compound  symmetry  case  functional  remark  surface energy per unit area [J m⁻²]  experimental value
CoNiSi$_{2}$(0 1 0) slab  Pmc2$_{1}$  thickness t = 17.3 Å  PET-OMat-S (machine-learned potential)  -  2.89  -
PtPdSi$_{2}$(1 0 0) slab  Pmn2$_{1}$  thickness t = 7.1 Å  GGA-PBEsol  -  1.69  -
Si$_{2}$CGe(11$\bar{2}$0) slab  P3m1  thickness t = 6.9 Å  PET-OMat-S (machine-learned potential)  -  0.39  -
ordered Ga$_{0.5}$Al$_{0.5}$N(0 1 0) slab  Cm  thickness t = 6.3 Å  GGA-PBE  -  1.91  -
ordered CdS$_{0.6}$Se$_{0.2}$Te$_{0.2}$(11$\bar{2}$0) slab  R3m  thickness t = 6.4 Å  PET-OMat-S (machine-learned potential)  -  0.28  -
Ni$_{3}$In$_{2}$Bi$_{2}$(0 1 0) slab  C2/m  thickness t = 10.4 Å  r²SCAN  -  0.92  -
CaBe2Ge2  P4/nmm  (100) surface, 3.9 Å film  MACE-MPA-0 (machine-learned potential)  -  0.82  -
ScCd3  P63/mmc  (0001) surface, 9.6 Å film  r²SCAN  -  0.88  -
Pb$_{4}$SnS$_{5}$(0 1 0) slab  Immm  thickness t = 11.6 Å  r²SCAN  -  0.13  -
CoB(0 0 1) slab  Pnma  thickness t = 7.8 Å  r²SCAN  doubtful: it includes the strain energy of another functional's geometry  3.36  -
FeCo3  P-6m2  (11-20) surface, 7.4 Å film  GGA-PBEsol  -  2.75  -
KMo2AgC2  P-6m2  (11-20) surface, 6.2 Å film  PET-OMat-S (machine-learned potential)  -  0.97  -
SrCu$_{2}$O$_{3}$(1 0 0) slab  Pmmn  thickness t = 4.0 Å  r²SCAN  -  1.05  -
zincblende AlN(1 1 0) slab  -  thickness t = 7.8 Å  LDA  -  2.63  -
SnSi3C4  P3m1  (11-20) surface, 8.1 Å film  PET-OMat-S (machine-learned potential)  -  1.94  -
beta-MnO$_{2}$(1 0 0) slab  -  thickness t = 8.9 Å  GGA-PBEsol  not the ground state; doubtful: it includes the strain energy of another functional's geometry  1.09  -
LaIn$_{3}$(1 1 1) slab  Pm$\bar{3}$m  thickness t = 8.1 Å  revPBE  doubtful: it includes the strain energy of another functional's geometry  0.64  -
WC-type VN  P-6m2  (11-20) surface, 8.2 Å film  GGA-PBEsol  doubtful: it includes the strain energy of another functional's geometry  3.56  -
ordered In$_{0.5}$Al$_{0.5}$P$_{0.5}$As$_{0.5}$(0 1 0) slab  Pm  thickness t = 10.2 Å  GGA-PBEsol  -  0.70  -
lautite (CuAsS)  Pnma  (0 0 1)-oriented surface, thickness t = 5.4 Å  LDA  doubtful: it includes the strain energy of another functional's geometry  1.11  -
fluorite-type PtAl2  Fm-3m  (110) surface, 6.3 Å film  GGA-PBEsol  -  1.54  -
NbAs(1 1 0) slab  I4$_{1}$md  thickness t = 6.1 Å  GGA-PBE  doubtful: it includes the strain energy of another functional's geometry  1.78  -
IrPtGeSi  P21/m  (010) surface, 3.6 Å film  GGA-PBEsol  -  1.39  -
GaAlP2  P3m1  (11-20) surface, 7.6 Å film  GGA-PBEsol  doubtful: it includes the strain energy of another functional's geometry  0.85  -
AlCu(11$\bar{2}$0) slab  R$\bar{3}$m  thickness t = 5.6 Å  PET-OMat-S (machine-learned potential)  -  1.22  -
CoFe(0 1 0) slab  Cmmm  thickness t = 4.0 Å  EAM (force field)  -  1.80  -
zincblende CdO(1 1 0) slab  -  thickness t = 5.4 Å  GGA-PBEsol  -  0.85  CdO (Fm-3m): mean surface energy = 0.5 J/m² (rough surface enthalpy from heat of dissolution of powder, heat of solution calorimetry)
PtPd(1 0 0) slab  C2/m  thickness t = 4.6 Å  GGA-PBE  -  1.45  -
In4AlAs2Sb3  R3m  (11-20) surface, 9.0 Å film  GGA-PBEsol  doubtful: it includes the strain energy of another functional's geometry  0.46  -
Au$_{2}$MnBa  P4/mmm, no. 123  (110) slab, 9.7-Å-thick slab  GGA-PBEsol  -  0.47  -
RbNaTiF6  F-43m  (110) surface, 12.0 Å film  GGA-PBEsol  doubtful: it includes the strain energy of another functional's geometry  0.28  -
K$_{2}$RhF$_{6}$(10$\bar{1}$0) slab  P$\bar{3}$m1  thickness t = 14.8 Å  GGA-PBEsol  -  0.20  -